DFT results

With DD-PBE0 on HSE06 geometries, we obtain for Au on Si's site next to In on Si's site in diamond cubic Si (Fd-3m) (charge -1, spin 1/2, about Cs symmetry, nucleus: Si with 4 Si at 2.35 to 2.37 Å, 2.36 Å from the atom with the most spin, mean of 2 alike) a net spin on the atom (in its Voronoi cell) of 0.035 electrons. With DD-PBE0, we obtain for hydrogen interstitial defect in a-In-Sn-O, In/Sn = 5/1 (18 sampled sites that can trap electrons, Fermi level at the conduction band minimum) (remark: a learned potential made the glass; not checked against measurements) a share of sites whose stable charge is +1 of 100 %. Calculations on oxygen atom transfer between Ru(CO)3 and N2O to give RuO(CO)3 and N2 in the gas phase with PW6B95-D3(BJ)//ωB97X-D3(BJ) (remark: the same calculation in ωB97M-V missed its lab check on transition metals' reaction enthalpies) yield a reaction enthalpy at 298 K of -233.7 kJ/mol. With r²SCAN on r²SCAN+rVV10 geometries, we obtain for an unsupported (111) nanosheet comprising 6 cationic layers of orthorhombic Pca21-ZrO2 (polar axis c, with 1 × (OH⁻ added on the positive face and H⁺ added on the negative face), doped with 2 N for O and 1 O vacancy per 46 Å² cell, dopants in the outermost cation layer at the polarization's negative face) (remark: not checked against measurements; includes a lasting rearrangement of the host) a solution energy (taking up NH3 and giving off H2O) of 2.361 eV per N. Calculations on a Si dangling bond (backed by two Si and one Ge) near the interface of nitrided SiO2 on Si0.75Ge0.25(110) strained to Si (0.9 Å into the Si0.75Ge0.25 from interface 2, total charge 0, reaction: Si• + H2 → Si-H + H) with RPBE (remark: one path at one site in one model; the same calculation in HSE06 missed its lab check) yield a reaction energy from separated reactants to separated products of 1.32 eV. With LC-ωPBE-D3(BJ)/SMD//B3LYP-D4, we obtain for the aqueous cleavage of the W-O bond of WO2(OH)-OWO2OH (a cluster model of WO3) by H3PO4 (1 further explicit water, etchant at 1 mol/L, a path on which the metal first binds the new group) (remark: this method missed its lab check; the metal has fewer neighbors than in many solids, so may react far more easily than its film; the metal may hold too few waters; ωB97M-V's barriers on metals are below measured ones; forms with a further bridge, which can be much lower, were left out) a Gibbs energy barrier at 25 °C (largest rise from the reactants or any minimum reached first) of 38.3 kJ/mol and a log10 of the Eyring rate per bond in s⁻¹ (25 °C, 1 mol/L of etchant) of 6.1. With DFT (PBEsol), we obtain for one Zr adatom at the A step of Ag(111), the step with a square microfacet (remark: the adatom is metastable, as it's lower once it enters or rearranges the surface; functionals disagree on its spin) an energy at the step's foot relative to the terrace of -1.062 eV. With HISS, we obtain for Ga on As's site near the interface of Al2O3 on In0.5Ga0.5As(110) (9.1 Å into the In0.5Ga0.5As from interface 2, the lower (110) face of In0.5Ga0.5As against Al2O3, at a site bonded to 2 Ga + 2 In) (remark: one site in one model; shallow levels aren't counted) a stable charge with the Fermi level at the VBM of In0.5Ga0.5As of 1 e and a stable charge with the Fermi level at the CBM of In0.5Ga0.5As of -2 e. Calculations on Bi at the fcc Cu Σ19(331)[1-10] symmetric tilt grain boundary (substituting for Cu 0.9 Å from the boundary plane, one solute atom per 1.11 nm²) with DFT (r2SCAN) (remark: this method missed its lab check) yield a segregation energy from a substitutional site in bulk Cu (negative if bound) of -0.42 eV. With r²SCAN + T-matrix and Boltzmann transport, we obtain for a B interstitial defect (B_{i}) in tetragonal GeO2 (charge +3, no free-carrier scattering, averaged over directions) (remark: this method missed its lab check on dopants that give free carriers; the defect's scattering is probably a little low) a lattice thermal conductivity at 300 K (1e17 defects/cm³) of 53.5 W/(m K), a lattice thermal conductivity at 300 K (1e18 defects/cm³) of 53.2 W/(m K), a lattice thermal conductivity at 300 K (1e19 defects/cm³) of 50.7 W/(m K), a lattice thermal conductivity at 300 K (1e20 defects/cm³) of 37.1 W/(m K) and a lattice thermal conductivity at 300 K (1e21 defects/cm³) of 16.3 W/(m K). Calculations on Mo/Si-terminated tetragonal MoSi2(110) with one Si atom 2.3 Å below the surface replaced by Ta with RPBE on rescaled rev-vdW-DF2 geometries (remark: the same calculation in rev-vdW-DF2 missed its lab check on pure metals) yield a substitution energy (Ta taken from solid Ta, Si returned to solid Si) of 1.70 eV and a segregation energy (from the like site 4.5 Å deep, negative if this site is favored) of -0.44 eV. Calculations on the vapor-phase conversion of TaF5 and SiCl(CH3)3 into TaClF4 and SiF(CH3)3 by exchange of ligands with ωB97X-D3(BJ) yield a reaction entropy at 298 K and 1 bar of 9.0 J/(mol K) and a zero-point contribution to the reaction enthalpy of -0.1 kJ/mol. With DFT (r2SCAN), we obtain for a Zn atom (bonded to 4 O; 3.24 Å from the defect) at an O vacancy (charge +2; the missing O was bonded to 1 In, 1 Ga and 2 Zn; nearest metals Zn at 2.1 Å, Zn at 2.3 Å, Ga at 2.3 Å, In at 2.6 Å and Ga at 2.9 Å) in a-In–Ga–Zn–O with cation ratio In:Ga:Zn = 1:1:4 (remark: such values missed their lab check; a learned potential made the glass) a quadrupole coupling C_Q of ⁶⁷Zn of -10.6 MHz and a field-gradient asymmetry η of 0.85. With optB88-vdW//rev-vdW-DF2, we obtain for N2H4 adsorbed on Ir(111) precovered with 1.9 (Cp) per nm² (1.61 nm² cell) (remark: the same calculation in rev-vdW-DF2 missed its lab check on clean surfaces; the layer has a lower arrangement that the search missed; the clean surface's cell may differ in width) a change in adsorption energy from the clean surface (positive if weaker) of 0.26 eV. Calculations on a Ga atom (bonded to 4 O; 2.66 Å from the defect) at interstitial H (charge -1; as H on metal; nearest metals Ga at 1.7 Å, Ga at 1.9 Å, Ga at 2.7 Å, Ga at 3.3 Å and Ga at 3.4 Å) in amorphous Ga-Zn-O with Ga:Zn = 5:1 with LAK on r²SCAN geometries (remark: such values missed their lab check; a learned potential made the glass; usually not the lowest form at this charge) yield a quadrupole coupling C_Q of ⁷¹Ga of 17.4 MHz. With RPBE, we obtain for C on S's site next to F on S's site in 2H-MoS2 (P63/mmc) (2H polytype, at the measured lattice, charge 0, C3v symmetry) a mean distance from C to 3 Mo neighbours (for the defect's C) of 2.001 Å and a mean distance from F to 3 Mo neighbours (for the defect's F) of 2.325 Å.